r2SCAN+U gives Rb4Fe5O10 (I-4) a density of 3.98 g/cm³ and a states at Fermi level of 0.553 per eV per atom.